DFT results

Task: estimate the PBEsol result for In3 N2 Sr7 in Cmmm, no. 65.
Answer: formation energy -0.55 eV/atom

Q: What does r2SCAN, with independent particles give for Al3 Fe7 in R-3m, no. 166?
A: The film k at 365 nm is 2.66 and the n_film(365 nm) is 2.16.

Task: estimate the r2SCAN result for Ba2ZnS3 in Pnma.
Answer: r2SCAN-BTE κl ∥ a at 300 K 1.86 W/m-K, lattice thermal conductivity along the b axis at 300 K (BTE, r2SCAN) 2.14 W/m-K, r2SCAN BTE lattice thermal conductivity along c at 300 K 1.55 W/m-K, phonon mean free path at 50% cumulative lattice thermal conductivity at 300 K (BTE, r2SCAN) 28.6 nm, average lattice thermal conductivity κL at 300 K without isotope scattering (Boltzmann transport equation, r2SCAN) 1.86 W/m-K and relative weight of four-phonon processes in the scattering of heat-conducting phonons at 300 K (r2SCAN Boltzmann transport) 4.5 %

Q: What does r2SCAN+rVV10 give for the As2 Ba2 Zn1 (010) surface in Ibam, no. 72?
A: The γ_surf is 0.47 J m⁻².

Q: What does r2SCAN give for Nb1 Pt1 Si1 in Pnma, no. 62?
A: The formation energy is -0.86 eV/atom.

Task: estimate the r2SCAN, harmonic result for B6 Cr2 V3 in Cmmm, no. 65.
Answer: highest r2SCAN phonon frequency 934 1/cm, lowest cell-doubling phonon frequency (r2SCAN, negative if imaginary) 98 1/cm, r2SCAN ratio of the top to the bottom of the first phonon gap (1 if gapless) 1.3 and volumetric heat capacity at 298 K in the harmonic approximation (r2SCAN) 3.184 MJ/(m³·K)

Q: What does an optimally tuned hybrid with spin-orbit coupling give for C1 Cd1 N2 in R-3m, no. 166?
A: The calculated energy gap is 4.42 eV.

Q: What does HSE06+D3 give for defect chalcopyrite ZnGa2S4 in I-4?
A: The V/N is 20.2 A^3/atom.